- Si dangling bond (backed by two C and one N) with an added Br near the nitrided SiO2/4H-SiC(11-20) interface, site 0.7 Å into 4H-SiC from slab interface 2: HISS (remark: one site in one model; shallow levels aren't counted; a lower structure may be missing) charge state of lowest formation energy for E_F from E_v to E_c of 4H-SiC 0.00 e